First-principles data

| formula | symmetry | case | functional | result |
|---|---|---|---|---|
| WS₂ (tungsten sulfide) | - | 2D sheet, in-plane εxx = εyy = -0.8% | r²SCAN | lowest optical phonon at the zone centre (negative if imaginary) 297.0 cm⁻¹ |
| ZrSi₃C₂Ge₂ | Amm2 | - | r²SCAN | density 4.339 g/cm³; mean distance to the nearest neighbour 2.055 Å; lattice constant a 3.790 Å; lattice constant b 6.172 Å; lattice constant c 11.28 Å; mean distance from the Zr site to its 2 nearest neighbours 2.155 Å |